| compound | symmetry | system | functional | remark | result | measured |
|---|---|---|---|---|---|---|
| Ni₆Pt₃TaTi₂ | No. 25 | - | PET-OMat-S (machine-learned potential) | - | volume per atom 13.2 Å^3/atom | - |
| niggliite (PtSn) | - | under uniaxial strain of -1.5% in the [0001] direction | r2SCAN | - | density of states within about 0.2 eV of the Fermi energy 0.346 states/eV per atom; average Fermi velocity 10.64 10⁵ m/s; E_strain 4.050 meV/atom; longitudinal stress in uniaxial tension (+) or compression (−) -4.135 GPa | - |
| LaO₉Ta₃ | No. 12 | under uniaxial strain of -1% in the [010] direction | PBE0@PBE | - | calculated lowest direct bandgap 5.041 eV | - |
| ordered Ge₀.₉Si₀.₁ | No. 119 | shear strain of +3.6% between the [001] and [100] directions | PBE+D3 | - | E_strain 5.353 meV/atom; shear component of the stress tensor 2.035 GPa | - |
| BrFKRb | No. 47 | under an applied pressure of 1 GPa | PBEsol | - | longest K bond length in the first coordination shell 3.744 Å; ΔV/V -4.442 % | - |
| tantalum nickel sulfide (Ta₂NiS₅) | No. 63 | (010) in-plane biaxial strain of -0.5% | PBE+D3(BJ) | - | volume per atom 18.8 Å^3/atom | - |
| tetragonal BaTiO3 | P4mm | +5.4% shear strain between [110] and [001] | rigid-ion Morse (force field) | doubtful | E_strain 15.26 meV/atom; shear component of the stress tensor 7.063 GPa | - |
| manganous fluoride (MnF₂) | - | freestanding sheet | HSE06 | - | net spin moment 1.67 μB per atom | - |
| Cd₄SSeTe₂ | No. 156 | (0001) in-plane biaxial strain of -0.75% | r2SCAN | - | volume per atom 30.8 Å^3/atom | - |
| gallium monotelluride (GaTe) | - | freestanding sheet, biaxially strained in plane by -2.4% | LDA | - | EA 3.90 eV | - |
| zinc-blende GaSb | F-43m | - | HSE06+D3(BJ)-ATM+SOC | - | calculated lowest direct bandgap 0.665 eV | band gap = 0.67 eV (direct) |
| ordered MgSe₀.₂₅Te₀.₇₅ | No. 187 | - | PBEsol | - | formation energy per atom -0.92 eV per atom | - |
| VHfS2Se2 | P-3m1 | - | LDA (VWN) | - | density of states within about 0.2 eV of the Fermi energy 0.413 states/eV per atom; spin polarization near E_F 57.88 %; highest spin magnetic moment among all atomic sites 1.063 μB | - |
| Co₃NiSi₄ | No. 4 | (100) in-plane biaxial strain of +3% | GFN1-xTB (tight binding) | - | E_strain 11.64 meV/atom; average in-plane stress (tensile positive) 2.577 GPa | - |
| anatase-type zirconium(IV) oxide | - | - | PBEsol | - | formation energy per atom -3.62 eV per atom | ZrO2 (monoclinic, P21/c): formation enthalpy = -258.1 kcal/mol, or -3.731 eV/atom |
| Eu₂Fe₄In₉Sm₉ | No. 65 | - | PBE+U | - | unit cell dimension a 14.70 Å; lattice parameter b 22.02 Å; cell parameter along the c axis 3.836 Å | - |